First-principles data

r2SCAN+rVV10 run on (Li, Si)-codoped w-AlN with Li on 12.5% and Si on 25% of cation sites, σ = 0, single SQS configuration, Al30Si12Li6N48 finished: volume per cation site = 20.13 Å3, c/a ratio = 1.603, mean u parameter = 0.3807
PBEsol run on a (110) superlattice of perovskite SrTiO3 and BaZrO3, 3 and 1 cation planes in turn, stress-free, space group Pmc21, pseudocubic axes a ≤ b (remark: not checked against measurements; its symmetry isn't settled) finished: a-axis length = 3.953 angstrom, lattice parameter b = 3.953 angstrom, c-axis lattice constant = 4.030 angstrom, volume per formula unit = 62.97 Å3, average M–X–M angle between connected octahedra = 169.8 °, maximum angular distortion of the unit cell from 90° = 0.2 °
scalar-relativistic LDA run on an isolated pair of neutral S and Ar atoms, lowest electronic state found, classical scattering by the repulsive part of the potential, by centre-of-mass energy (remark: not checked against measurements) finished: momentum-transport cross section for collisions at 100 eV = 3.31 Å², momentum-transport cross section for collisions at 300 eV = 1.91 Å², momentum-transport cross section for collisions at 1000 eV = 0.822 Å², momentum-transport cross section for collisions at 3000 eV = 0.354 Å²
scalar-relativistic Hartree-Fock run on an isolated pair of neutral He and Zr atoms, lowest electronic state found, relative to the separate atoms (remark: not checked against measurements) finished: interaction energy at a separation of 1.3 Å = 6.585 eV, interaction energy at a separation of 1.4 Å = 4.278 eV, interaction energy at a separation of 1.5 Å = 2.762 eV, interaction energy at a separation of 1.6 Å = 1.782 eV, interaction energy at a separation of 1.8 Å = 0.773 eV, interaction energy at a separation of 2 Å = 0.388 eV
HSE06 run on SiO2 on the polar faces of 4H-SiC (model 3), Si atom (bonded to 1 O at 1.66 Å and 3 C at 1.88 to 1.90 Å; 0.6 Å into the 4H-SiC from the interface at the Si face (0001) of 4H-SiC) in a stack (remark: one small model of the interface) finished: IAO-derived net atomic charge q(Si) in the ground state = 1.27 e
r2SCAN run on cubic ruthenium monosilicide (RuSi) (Pm-3m, cubic), under uniaxial tension along [111], all other stress components relaxed (remark: past the first instability in r2SCAN) finished: length of the most stretched Ru–Si bond at 10% tensile strain = 2.775 angstrom, length of the most stretched Ru–Si bond at 12.5% tensile strain = 2.838 angstrom, length of the most stretched Ru–Si bond at 15% tensile strain = 2.901 angstrom, length of the most stretched Ru–Si bond at 17.5% tensile strain = 2.964 angstrom, length of the most stretched Ru–Si bond at 20% tensile strain = 3.027 angstrom, length of the most stretched Ru–Si bond at 22.5% tensile strain = 3.091 angstrom
HISS run on diamond cubic silicon (Fd-3m, cubic), Ga–Pt complex (Ga_Si–Pt_Si), N↑ − N↓ equivalent to 1 μB at q = 0 and 0 μB at q = -1 (remark: the spin is unsure; such barriers missed their lab check, and real ones can be far lower) finished: Marcus activation energy for electron capture by the defect in charge state 0 = 0.12 eV, Marcus hole-capture barrier, q = -1 = 0.62 eV
HSE06 ΔSCF on r2SCAN+rVV10 geometries run on amorphous SiO2 surface with Si-CH3 species at an areal density of 4.1 nm⁻², C atom (in a molecule with no bond to the surface; bonded to 3 H and C; one of 4 alike) of intact adsorbed Zr(NEtMe)4, surface coverage 0.69 nm⁻² (remark: not checked against measurements; one small patch, and a learned potential made the glass) finished: core-level C 1s binding-energy shift (relative to C bonded to 3 H and C in gaseous Zr(NEtMe)4) = -0.82 eV
HSE06 on r2SCAN+rVV10 geometries run on Ga2S3 monolayer in the α-In2Se3 structural family, relaxed from a polar start, fourfold metal below and sixfold above (remark: not checked against measurements) finished: calculated E_gap = 2.8 eV
LDA run on wurtzite GaN doped with 41.7% Sc on the cation sites, (0001) film, +2% biaxial strain, one Ga28Sc20N48 SQS, lowest-barrier unconstrained switching path found, 48 f.u. (remark: not checked against measurements) finished: ferroelectric switching barrier = 56.7 meV per formula unit
RPBE ΔSCF on r2SCAN+rVV10 geometries run on clean RuAl(110) slab, Si atom (in SiH; bonded to H, and to 2 Ru of the surface) of reacted SiH2 (split into SiH (on Ru) and H (on Ru)), surface coverage 1.00 nm⁻² (remark: its lab check passed, but had no case like this; other products may be lower) finished: Si 2p3/2 XPS peak position on a Fermi-referenced binding-energy scale calibrated with one measured line = 99.24 eV
rev-vdW-DF2 run on hexagonal pentatitanium trisilicide (Ti5Si3) (P6_3/mcm, hexagonal), (10-10)-oriented surface, outer planes as cut: Ti2Si2/Ti2/Ti2/Si2 at depths of 0.0/1.6/2.2/2.5 Å (remark: not checked against measurements) finished: surface energy per unit area (at mid-range chemical potentials) = 2.4 J m⁻², surface energy per unit area (Si-poor limit) = 2.5 J m⁻², surface energy per unit area (Si-rich limit) = 2.3 J m⁻²
r2SCAN run on amorphous In-Ga-Zn oxide (In:Ga:Zn = 2:1:2), O atom (bonded to 2 Ga and 1 Zn; 2.95 Å from the defect) at an O vacancy (charge 0; the missing O was bonded to 2 Ga and 1 Zn; nearest metals Ga at 1.4 Å, Ga at 1.7 Å, Zn at 2.0 Å, Zn at 3.0 Å and In at 3.2 Å) (remark: such values missed their lab check; a learned potential made the glass) finished: C_Q (e²qQ/h) of ¹⁷O = 3.91 MHz, quadrupole asymmetry parameter η = 0.53
HSE06 run on N_O defect in melt-quenched amorphous InGaZnO4 (quench rate: 3 K/ps), O site with Ga–O = 1.82 Å, Zn–O = 1.91 Å and In–O = 2.07 Å before defect formation (remark: a learned potential made the glass; not checked against measurements, and a related check on crystals missed; a single hole may be bound too weakly; one site in one model) finished: transition level ε(+/0) measured down from the CBM = 0.94 eV, transition level ε(0/-) measured down from the CBM = 0.29 eV, transition level ε(+/0) measured from the VBM = 1.63 eV, transition level ε(0/-) measured from the VBM = 2.28 eV
LC-ωPBE-D3(BJ)/SMD//B3LYP-D4 run on aqueous-phase scission of the silicon–nitrogen bond in Si(CH2SiH3)(OH)2-NHSiH3 (a molecular model for SiCN) by the HF2⁻ ion, 3 additional explicit water molecules, 1 M etchant, associative mechanism (remark: this method missed its lab check; the change with temperature is unreliable; ωB97M-V's Si-N barriers are far below those from measured etch rates) finished: lg(k/s⁻¹) per bond from Eyring theory at 80 °C and c(etchant) = 1 mol/L = 1.2
PBEsol ΔSCF on r2SCAN+rVV10 geometries run on adsorbate-free Ru(0001), surface Ru atom (bonded to 9 Ru, and to Cl of the adsorbate; level with the adsorbate-free surface's top heavy atom; one of 3 alike) beside reacted BCl3 (split into BCl2 (on Ru) and Cl (on Ru)), surface coverage 0.99 nm⁻² (remark: its lab check passed, but had no case like this; other products may be lower) finished: Ru 3d5/2 XPS peak position on a Fermi-referenced binding-energy scale calibrated with one measured line = 279.78 eV, ΔE_B(Ru 3d5/2) relative to the substrate line = -0.21 eV
ωB97X-D3(BJ) run on gaseous NbF5(PH3)⁺, doublet, in loosely held pieces, cation of: pentafluoro(phosphine)niobium (remark: DFT may falsely share the charge between the ion's pieces) finished: vibrational zero-point energy = 1.041 eV
HSE06 run on β-gallia (C2/m, monoclinic), F–vacancy complex (F_O–V_Ga), charge +1, spin 3/2, on the Ga site with 4 O at a mean 1.84 Å and the O site with 3 Ga at a mean 1.91 Å, about Cs symmetry, nucleus: Ga with 6 O at 1.93 to 2.07 Å, 1.99 Å from the atom with the most spin, mean of 2 alike (remark: the ground state is unsure) finished: ⁶⁹Ga quadrupole coupling constant = 9.94 MHz, η = 0.72, net unpaired spin inside the atomic Voronoi polyhedron = -0.006 electrons, spin-up minus spin-down s occupation in the atom's PAW sphere = -0.004 electrons, net p-electron spin within the atom's projector augmented-wave sphere = -0.007 electrons, d-projected spin magnetization within the atom's PAW sphere = 0.001 electrons
RPBE + Boltzmann transport with electron-phonon scattering run on CrB-type niobium monoboride (Cmcm, orthorhombic), c < a < b setting (remark: the same calculation in r2SCAN missed its lab check) finished: ρ_ph along the a axis at 295 K = 13.1 μΩ·cm, electrical resistivity due to phonon scattering at 295 K, current along b = 9.16 μΩ·cm, ρ_c(295 K), phonon-limited = 8.57 μΩ·cm, phonon-limited ρ (295 K, from direction-averaged σ) = 9.92 μΩ·cm, carrier mean free path of the electrons at 295 K, as the ρλ product over the electron-phonon resistivity = 14.5 nm
optB88-vdW//rev-vdW-DF2 run on the reaction Mo(NH2)Cl2* → Mo(NH2)Cl* + Cl* on Mo/N-terminated β-Mo2N(001) (remark: the same calculation in rev-vdW-DF2 missed its lab check) finished: E_a from the adsorbed reactant = 0.03 eV
rev-vdW-DF2 with HSE06 band edges run on wurtzite BeO (P63mc), F on O's site, with the pure elements as reservoirs (remark: not checked against measurements) finished: defect formation enthalpy with the Fermi energy at midgap = 1.68 eV, favored charge state for the Fermi level at the gap center = 1 e
r2SCAN+rVV10 on rescaled r2SCAN geometries run on hexagonal zirconium (Zr) (P6_3/mmc, hexagonal), O interstitial (O_i), O2 partial pressure of 1 bar, provided no compound precipitates (remark: the same calculation in r2SCAN missed its lab check on heats of solution; beyond the dilute limit, so only a formal value) finished: log10 of the oxygen solubility (atoms per host atom) at 100 °C = 78.5, log10 of the oxygen solubility (atoms per host atom) at 400 °C = 41.5, log10 of the oxygen solubility (atoms per host atom) at 800 °C = 24.4
rev-vdW-DF2 run on HfCp2Cl2 adsorbed on W(110), with half a layer of O in threefold hollows (2×1), associative (non-dissociative) adsorption at 0.88 nm⁻² (remark: not checked against measurements) finished: E_ad (negative values indicate attraction to the surface) = -1.27 eV
r2SCAN+rVV10 run on 4H-SiC(0001), with one H on each top Si atom, after replacing 6.1 H per nm² by F, reaction H(surface) + 1/2 F2(g) → F(surface) + 1/2 H2(g), surface unit cell of 0.98 nm² (remark: this method missed its lab check on metals; on the hexagonally stacked one of this polytype's two terraces) finished: average reaction energy from zero to this coverage = -4.20 eV
r2SCAN run on amorphous oxide of In and Ga in the atomic ratio 2:1, In atom (bonded to 6 O at 2.11 to 2.32 Å), undefected host, quenched structure no. 2 (remark: such values missed their lab check, which had only other elements; a learned potential made the glass) finished: ¹¹⁵In NMR quadrupolar coupling parameter C_Q = -171 MHz, quadrupole asymmetry parameter η = 0.43
RPBE run on Σ17 (530)[001] symmetric tilt GB of CsCl-type NiAl (remark: not checked against measurements) finished: grain boundary formation energy = 0.996 J m⁻²
r2SCAN run on orthorhombic molybdenum mononitride (MoN) (Pnma, orthorhombic), b < c < a finished: cell length a = 5.619 angstrom, lattice parameter b = 2.854 angstrom, c-axis lattice parameter = 5.016 angstrom
r2SCAN+rVV10 run on SiH2I2 bound to hydroxylated monoclinic ZrO2(-111), areal density of bridging OH 4.5/nm², associative (non-dissociative) adsorption at 0.75 nm⁻² (remark: at best metastable, as a reacted form is lower in r2SCAN+rVV10; a bond of the surface opens) finished: shortest bond from adsorbate I to surface Zr = 3.25 angstrom, shortest bond from adsorbate H to surface Zr = 2.21 angstrom, shortest bond from adsorbate Si to surface O = 1.78 angstrom, min. d(H···I), H-bond with surface O-H as the donor = 2.59 angstrom, largest change in I-Si bond length on adsorption = 0.361 angstrom, largest change in Si-H bond length on adsorption = 0.089 angstrom
HSE06-D3(BJ)//r2SCAN+rVV10 run on amorphous MoO3 with 4.1 OH/nm² (model of the native oxide on Mo), reaction Mo(CO)6 → Mo(CO)5* + CO, 1.46 nm² surface unit cell (remark: not checked against measurements; one patch of a glass that a learned potential made) finished: ΔE_rxn (separated reactants → separated products) = 0.46 eV
PBE0-D3(BJ)//ωB97X-D3(BJ) run on the gas-phase dissociative ionization e⁻ + Y(SiH3)Cl2 → YCl2⁺ + SiH3 + 2 e⁻ (remark: not checked against measurements) finished: thermochemical threshold at 0 K = 8.97 eV
r2SCAN run on amorphous mixed oxide of indium, gallium and zinc in the atomic proportions 3:1:1, O vacancy holding two H (charge +2) (remark: not checked against measurements; a learned potential made the glass; without the cell's charged background, about 0.2 eV higher per unit of positive charge; with the core hole its sign may differ) finished: average over 4 defect sites of the mean initial-state O 1s core-level binding-energy shift of non-hydroxyl O atoms within 4 Å of the defect, relative to the same atoms without the defect = 0.11 eV, initial-state ΔE_B(O 1s) (mean for non-hydroxyl O within 4 Å of the defect, referenced to the same atoms in the defect-free cell, lowest of 4 sites) = -0.04 eV, initial-state chemical shift of the O 1s binding energy (average for O up to 4 Å from the defect, OH groups excluded, relative to their own defect-free values, upper end of the range over 4 sites) = 0.19 eV
RPBE on r2SCAN+rVV10 geometries run on zero-bias MIM junction of FE HfO2(001) (Pca2_1) with Rh(111) on both sides, film: 8 cation layers, single domain, electrodes: FCC Rh strained to film, interfaces: abrupt, polarization reference: cubic fluorite (remark: the same calculation in r2SCAN+rVV10 missed its lab check; the electrode is strained by up to 5.8%; includes any change in the interface's bonding) finished: Δφ_Bn on switching P from pointing toward the electrode to pointing away from it = -0.38 eV